DFT results

Crystal	Space group	Case	Functional	Remark	Result
In2Al2Se5S	C2	-	DFT-PBEsol	doubtful: the gap is so narrow that the bands may be inverted	hole effective mass (harmonic mean over directions) 0.522 m0
Zn2SSe	P3m1	Al incorporated on the Zn sublattice (Al_Zn) (next to 1 S and 3 Se), 1 of 18 replaced	DFT-PBEsol	doubtful	total spin magnetic moment of the cell 0.242 Bohr magnetons; largest local spin magnetic moment μ_spin 0.010 Bohr magnetons
InAl2BSb4	R3m	Be incorporated on the B sublattice (Be_B), 1 of 4 replaced	DFT (LDA)	-	DOS near EF (about ±0.4 eV) 0.102 states/eV per atom
TaMoS4	-	2D form	DFT-r2SCAN	-	DOS near EF (about ±0.4 eV) 0.386 states/eV per atom; highest zone-center phonon frequency of the computed cell 406.8 cm^-1
InGaNAs	P3m1	-	DFT-PBE	-	DOS near EF (about ±0.2 eV) 0.308 states/eV per atom
Sn2GeSeTe2	P3m1	-	PET-OMat-S (machine-learned potential)	-	GH 16.08 GPa; Young's modulus (Voigt–Reuss–Hill average) 40.67 GPa; C11 62.40 GPa; C12 18.68 GPa; C13 19.90 GPa; C33 31.37 GPa
ZrS2 (zirconium disulphide)	P21/c	(001)-oriented surface, 9.3 Å thick	DFT-PBE	-	calculated smallest valence-to-conduction band gap at the same k-point 1.232 eV
SnGe2Si2	Cm	neutral vacancy on the Si sublattice (V_Si) (next to 3 Ge and 1 Si), 30 atoms/cell	DFT-r2SCAN	-	calculated ε(lowest unoccupied) − ε(highest occupied) 0.000 eV